r2SCAN on r2SCAN+rVV10 geometries gives a C atom (in C5H15N2Si; bonded to 3 H and N; one of 4 alike) of the adsorbed product of the step N-H* + SiMe2(NMe2)2 → N-SiMe(NMe2)2* + CH4 on β-Si3N4 (0001) with surface densities of 6.0 nm⁻² for NH2 and 6.0 nm⁻² for NH (θ = 0.67 nm⁻²) (remark: the product may have lower forms) a ground-state q_Bader(C) of 0.39 e, a q_Bader(C) with the core hole (hole charge included) of -0.76 e, an adsorbate's uptake of Bader electrons in response to core ionisation (overstates the charge transfer) of 0.09 and a full span of initial-state C 1s XPS shifts within the set of like atoms (highest − lowest) of 0.22 eV.